Formula; Symmetry; System; Functional; Remark; Result
Pnma MoO3(100) on R-3m KPrS2(10-14); -; -; r2SCAN+rVV10; -; "ideal work of separation 0.463 J/m^2; minimum interfacial distance 2.55 Å; interface dipole potential 1.57 eV"
LaLuO3(100) (Pnma)/LaYO3(100) (Pnma) heterojunction; -; -; r2SCAN+rVV10 with HSE06 band edges; -; "hole barrier from LaLuO3 into LaYO3 -0.0379 eV; electron barrier from LaYO3 into LaLuO3 0.162 eV"
Sc2O3(110) (Ia-3)/AlInP2(112) (P-4m2) [zincblende (110)] interface; -; -; r2SCAN+rVV10; -; "ideal work of separation 0.851 J/m^2; minimum interfacial distance 1.79 Å; interface dipole potential -1.41 eV"
BaMg5Tl2; Immm; (103) surface; r2SCAN; -; specific surface energy 0.7 J/m^2
Pd2B(010) (Pnnm)/InGaSb2(112) (P-4m2) [zincblende (110)] interface; -; -; r2SCAN+rVV10; -; "minimum interfacial distance 2.41 Å; interface dipole potential 0.124 eV"
P63/mmc Re(0001) on P4/nmm Bi2OS2(001); -; -; r2SCAN+rVV10; -; "minimum interfacial distance 2.37 Å; interface dipole potential 1.32 eV"
InGaO3(0001) (P63/mmc)/Ba5Nb4O15(0001) (P-3m1) heterojunction; -; -; r2SCAN+rVV10 with HSE06 band edges; -; "hole barrier from InGaO3 into Ba5Nb4O15 -0.771 eV; electron barrier from Ba5Nb4O15 into InGaO3 -1.57 eV"
PbCl2(001) (Pnma)/CaZnF4(112) (I41/a) heterojunction; -; -; r2SCAN+rVV10 with HSE06 band edges; -; "hole barrier from PbCl2 into CaZnF4 2.93 eV; electron barrier from CaZnF4 into PbCl2 -0.640 eV"
Li3NbO4(110) (I-43m)/Ca3WO6(10-1) (P21/c) heterojunction; -; -; r2SCAN+rVV10 with HSE06 band edges; -; "hole barrier from Li3NbO4 into Ca3WO6 -0.106 eV; electron barrier from Ca3WO6 into Li3NbO4 0.758 eV"
bilayer with InOBr on top of MoO3; -; -; HSE06 with r2SCAN's spin-orbit shift; -; "calculated band gap of MoO3 3.04 eV; calculated band gap of InOBr 3.65 eV"
CuAl(001) (C2/m)/BaSrTi2O6(110) (I4mm) [perovskite (100)] interface; -; -; r2SCAN+rVV10; -; "minimum interfacial distance 1.85 Å; interface dipole potential -0.216 eV"
Cmcm NiB(010) on P-3m1 Ba5Ta4O15(0001); -; -; r2SCAN+rVV10; this method failed a lab check: work of separation; ideal work of separation 0.479 J/m^2